When a N dopant on an O site (NO) in rutile GeO2 (charge +2, spin 1/2, about C1 symmetry, nucleus: Ge with 6 O at 1.81 to 1.98 Å, 2.72 Å from the atom with the most spin) is calculated with DFT-HSE06 (remark: this charge is never the stable one), the quadrupole coupling eQVzz/h of ⁷³Ge is 14.3 MHz, the field-gradient asymmetry η is 0.41, the net spin on the atom (in its Voronoi cell) is 0.010 electrons, the net s spin on the atom (in its PAW sphere) is 0.004 electrons, the net p spin on the atom (in its PAW sphere) is 0.006 electrons and the net d spin on the atom (in its PAW sphere) is 0.003 electrons.